First-principles data

compound & symmetry & case & method & remark & result & measured \\
\hline
LaNO$_2$Ti & I2$_1$2$_1$2$_1$ & - & HSE06 & - & theoretical band gap 2.3 eV & - \\
InMg$_2$Sr & F$\bar{4}$3m & - & HSE06 & doubtful & density of states within about 0.2 eV of the Fermi level 0.406 states/eV per atom; mean Fermi velocity 7.443 10⁵ m/s & - \\
BKO$_4$Ti & I$\bar{4}$ & - & r2SCAN & doubtful & hole mass (harmonic mean over directions) 2.151 m_e & - \\
Ag2CdSnSTe3 & Cm & -1% uniaxial strain along [010] & r2SCAN & - & longest distance from S to its first shell of neighbours 2.601 Å; mean transverse strain 0.355 % & - \\
germanium ditelluride & Fdd2 & +3% biaxial strain in the (001) plane, other dimensions held & PET-OMat-S+D3(BJ) (machine-learned potential) & without LO-TO splitting & highest zone-center phonon 246 cm⁻¹ & - \\
paramontroseite vanadium(IV) oxide & - & +2.4% biaxial strain in the (010) plane, other dimensions held & HSE06 & - & largest spin moment on one atom 0.897 μB; energy relative to the unstrained cell 11.30 meV/atom; mean in-plane stress, positive in tension 6.942 GPa & - \\
AlMgRhTi & F$\bar{4}$3m & - & mTASK & - & theoretical smallest direct gap 1.708 eV & - \\
AsLi$_4$P$_3$Zn$_4$ & Cm & - & PBEsol & - & bulk modulus 69 GPa & - \\
AlSnSr & P$\bar{6}$m2 & - & HSE06 & without LO-TO splitting & highest zone-center phonon 329 cm⁻¹ & - \\
MgLaScCd & F-43m & - & HSE03 & - & theoretical band gap 0.0 eV & - \\
AlNiP & I4/mmm & - & LDA & - & density of states within about 0.2 eV of the Fermi level 0.374 states/eV per atom & - \\
AgCs$_3$K$_2$Sb$_2$ & R$\bar{3}$m & -3% biaxial strain in the (0001) plane & r2SCAN & - & volume 40 Å³ per atom & - \\
AgAsO$_4$Sr & Cmcm & - & PBEsol & - & mean electronic relative permittivity 3.825; long-wavelength refractive index (mean over directions) 1.956 & - \\
AgAuCaY & F$\bar{4}$3m & - & HSE06 & - & volume 24 Å³ per atom & - \\
MoSi2-type AlAu$_2$ & - & +0.8% uniaxial strain along [110] & OFR2 & - & volume 16 Å³ per atom & - \\
zirconium monogermanide & Cmcm & - & PET-OMAD-S (machine-learned potential) & - & shear modulus (Hill average) 70.36 GPa; Young's modulus (Hill average) 177.2 GPa; Poisson's ratio (Hill average) 0.259; longitudinal speed of sound in a polycrystal 5.401 km/s; transverse speed of sound in a polycrystal 3.079 km/s; elastic Debye temperature 386.4 K & - \\
AlGa$_3$In$_2$N$_6$ & P1 & - & PBEsol & doubtful & mean electronic relative permittivity 6.613; long-wavelength refractive index (mean over directions) 2.572 & - \\
ILi$_2$O$_6$Y & R$\bar{3}$ & at 8 GPa & revTPSS & - & volume 11 Å³ per atom & - \\
cubic boron monoarsenide & - & -2% uniaxial strain along [001] & SCAN+rVV10 & - & energy relative to the unstrained cell 4.574 meV/atom; uniaxial stress, positive in tension -5.285 GPa & - \\
AlPO4 & I-4 & - & PBEsol & - & elastic constant C33 59.95 GPa; elastic constant C44 15.41 GPa; Poisson's ratio (Hill average) 0.088; longitudinal speed of sound in a polycrystal 4.680 km/s; transverse speed of sound in a polycrystal 3.146 km/s; elastic Debye temperature 407.8 K & AlPO4 (α-quartz type, P3121): Poisson's ratio = 0.09 (298 K, Hill average from single-crystal constants, ultrasonic pulse), longitudinal speed of sound = 5.29 km/s (298 K, Hill average from single-crystal constants, ultrasonic pulse), transverse speed of sound = 3.55 km/s (298 K, Hill average from single-crystal constants, ultrasonic pulse), Debye temperature = 492.5 K (298 K, from elastic constants, ultrasonic pulse) \\
Ca$_2$Mg$_2$S$_3$Se & Amm2 & - & PBEsol & doubtful: the cell and its end members may not have kept one structure & energy of mixing from CaMgS2 and CaMgSe2 in the Cmcm structure 7.654 meV/atom & - \\
MgScZr$_2$ & I$\bar{4}$m2 & - & r2SCAN & - & density of states within about 0.2 eV of the Fermi level 1.229 states/eV per atom; mean Fermi velocity 2.481 10⁵ m/s; Drude plasma energy (mean over directions) 3.216 eV; Drude plasma energy (in the basal plane) 3.209 eV; Drude plasma energy (along c) 3.228 eV; resistivity times mean free path, ρλ (mean over directions) 13.09 10⁻¹⁶ Ω m² & - \\
HInS & P$\bar{6}$m2 & on the lattice of LaSH & WC & - & density of states within about 0.2 eV of the Fermi level 0.461 states/eV per atom; mean Fermi velocity 4.792 10⁵ m/s & - \\
LiSc2NbO6 & R3 & +1.5% biaxial strain in the (0001) plane & HSE06 & - & lattice constant a 5.350 Å; lattice constant c 14.29 Å; density 4.019 g/cm³; mean distance to the nearest neighbour 1.997 Å; shortest distance from O to its first shell of neighbours 1.909 Å; longest distance from O to its first shell of neighbours 2.221 Å & - \\